formula  space group  system  experimental value  functional  result
Mn3Fe2VO8  R3m  -  -  r2SCAN+U  crystallographic density Dx 4.81 g/cm3; energy relative to competing phases 39 meV per atom
A15 V3Sn  Pm-3n  non-spin-polarized  -  r²SCAN  crystallographic density Dx 7.50 g/cm3; cohesive energy of the solid 4.42 eV per atom; Fermi-level density of states 1.425 per eV per atom
Gd2O3  Pnma  -  Gd2O3 (phase not stated): density = 7.41 g/cm³ (theoretical density)  r²SCAN  crystallographic density Dx 8.10 g/cm3; energy relative to competing phases 100 meV per atom; cohesive energy of the solid 6.93 eV per atom
Sr2CoO4  Ama2  -  -  r2SCAN+U  crystallographic density Dx 4.55 g/cm3; energy relative to competing phases 37 meV per atom
BaCrO2F  Cmcm  -  -  r2SCAN+rVV10  crystallographic density Dx 5.81 g/cm3; cohesive energy of the solid 5.49 eV per atom
Th3Si4  Immm  -  -  r²SCAN  crystallographic density Dx 8.47 g/cm3; cohesive energy of the solid 5.90 eV per atom; Fermi-level density of states 0.59 per eV per atom
RbK2FeF6  Fm-3m  -  -  r2SCAN+U  crystallographic density Dx 3.00 g/cm3; energy relative to competing phases 86 meV per atom
Na5BO4  Pmmn  -  -  GGA-PBE  crystallographic density Dx 2.52 g/cm3; energy relative to competing phases 168 meV per atom; cohesive energy of the solid 3.98 eV per atom
Ru2B  P6_3/mmc  -  -  r²SCAN  crystallographic density Dx 10.45 g/cm3; energy relative to competing phases 60 meV per atom; cohesive energy of the solid 6.44 eV per atom; Fermi-level density of states 0.46 per eV per atom
K4CdZnS4  I222  -  -  r2SCAN+rVV10  crystallographic density Dx 2.84 g/cm3; energy relative to competing phases 6 meV per atom; cohesive energy of the solid 3.12 eV per atom
Li7Si2O6(AsO4)  C2  -  -  r²SCAN  crystallographic density Dx 2.85 g/cm3; energy relative to competing phases 36 meV per atom; cohesive energy of the solid 5.02 eV per atom
NaLaZnWO6  C2/m  -  -  r²SCAN  crystallographic density Dx 6.95 g/cm3; energy relative to competing phases 22 meV per atom; cohesive energy of the solid 5.75 eV per atom
MgZrNi4  F-43m  -  -  r²SCAN  crystallographic density Dx 7.39 g/cm3; energy relative to competing phases -36 meV per atom; cohesive energy of the solid 4.72 eV per atom; Fermi-level density of states 0.49 per eV per atom
Rb2ThUO6  Fm-3m  -  -  r²SCAN  crystallographic density Dx 7.13 g/cm3; energy relative to competing phases 59 meV per atom; cohesive energy of the solid 6.18 eV per atom
LiOH·H2O  Cmc2_1  -  LiOH(H2O) (monoclinic, C2/m): density = 1.51 g/cm³  r2SCAN+D4  crystallographic density Dx 1.56 g/cm3
TmMn2Ge  Cmcm  -  -  r²SCAN  crystallographic density Dx 8.03 g/cm3; energy relative to competing phases 21 meV per atom; Fermi-level density of states 0.54 per eV per atom